DFT results

Formula & Symmetry & Case & Functional & Result \\
\hline
zirconium digermanide & Cmcm & (021) facet & DFT (r2SCAN) & surface energy γ 1.11 J/m² \\
perovskite SrBiO$_{3}$ & - & (100) facet & DFT (r2SCAN) & IP 3.99 eV \\